methylated amorphous SiO$_{2}$ as a model for SiOCH, with 2.8 Si–CH$_{3}$ nm⁻² and 1.4 OH nm⁻², reaction O-H* + Mo(NtBu)2(NMe2)2 → O-Mo(NtBu)(NHtBu)(NMe2)2* (Mo(NtBu)2(NMe2)2 = bis(tert-butylimido)bis(dimethylamido)molybdenum), A = 1.45 nm² per cell | ωB97M-V//r2SCAN+rVV10 (remark: not checked against measurements; one patch of a glass that a learned potential made; the slab may have a lower form) | energy change of reaction from isolated reactants to adsorbed products -1.34 eV